Formula, Space group, Functional, Result
monoclinic PoAt₂Br₆, C2/c, r2SCAN+rVV10, polonium 6p occupation number per atom 2.7; astatine 6p occupation number per atom 4.8; band center ε_6p − E_VBM of occupied At states -1.61 eV; bromine 4p occupation number per atom 5.3; band center ε_4p − E_VBM of occupied Br states -2.74 eV
Ta4NbMn5, P4/mmm, r2SCAN, average interband dielectric loss factor ε″ over the 800–2500 nm band 11
rhombohedral Y₂SnAs, R3̄m, r2SCAN+rVV10, mean Bader charge on yttrium atoms 1.70 e; mean Bader charge on tin atoms -1.51 e; mean Bader charge on arsenic atoms -1.88 e
Ca4Bi2S, I4/mmm, r2SCAN+rVV10, avg. Bader vol. (Ca) 15.9 Å3; avg. Bader vol. (Bi) 63.9 Å3; avg. Bader vol. (S) 28.9 Å3
monoclinic Ba₃Al₂Sb₄, C2/m, HSE06, computed Eg (with SOC) 0.00 eV
monoclinic Cs₆Ti₂O₇, P2₁/c, r2SCAN, cesium 5p occupation number per atom 5.9; band center ε_5p − E_VBM of occupied Cs states -7.52 eV; titanium 3d occupation number per atom 2.2; band center ε_3d − E_VBM of occupied Ti states -1.80 eV; oxygen 2p occupation number per atom 5.1; band center ε_2p − E_VBM of occupied O states -1.18 eV
orthorhombic La₂Zn₅Sn, Cmcm, r2SCAN, DOS at EF with SOC 0.47 per eV per atom
tetragonal ZrFe₄B₄, P4₂/nmc, r2SCAN, real part of the dielectric constant at a wavelength of 633 nm 5.4; ε2 at 633 nm 25
monoclinic KCuMoCl₆, C2/c, r2SCAN+U+rVV10, formation energy -1.31 eV atom⁻¹
orthorhombic FrMgAuS₂, Cmme, r2SCAN+rVV10, formation energy -1.20 eV atom⁻¹
monoclinic C₁₀H₁₈CaCl₂N₂O₄, P2₁/c, r2SCAN + spin-orbit coupling, r2SCAN gap with SOC 5.51 eV
monoclinic AgAuCl₂, C2/m, r2SCAN + spin-orbit coupling, spin-splitting energy ΔE (VB) 0.00 meV; valence-band linear Rashba/Dresselhaus spin-splitting coefficient 0.00 eV Å; spin-splitting energy ΔE (CB) 0.00 meV; spin-splitting parameter α of the conduction band 0.00 eV Å
Ca2NiAl4Ge2, I4/mmm, r2SCAN, real part of the dielectric constant at a wavelength of 633 nm 19; ε2 at 633 nm 20
tetragonal Pd₂Pt₆Zn, P4₂/mnm, r2SCAN, avg. Bader vol. (Pd) 14.0 Å3; avg. Bader vol. (Pt) 16.1 Å3; avg. Bader vol. (Zn) 10.0 Å3
BiFeO3, C2/c, r2SCAN+U, conduction-band density-of-states effective mass 3.4 m₀; effective density of states in the conduction band at 300 K 1.6e+20 per cm³; separation between the lowest conduction band and the next one of the same spin 0.01 eV; energy of the opposite-spin conduction band minimum above the CBM 0.06 eV; mh 2.0 m₀; density of states effective mass of holes 5.1 m₀
Mn3ICl7, Cm, HSE06, computed band gap in one spin channel 1.92 eV